Crystal & System & Functional & Remark & Theoretical widest gap near the Fermi level [eV] & Theoretical gap between filled and empty levels [eV] & lab value \\
\hline
cubic BAs & neutral As interstitial (As_i), 32-atom host supercell & DFT-PBEsol & doubtful: the moment doesn't fit the electron count, so bands are partly filled on this k-mesh & 0.290 & 0.000 & undoped BAs (zincblende, F-43m): band gap = 1.82 eV \\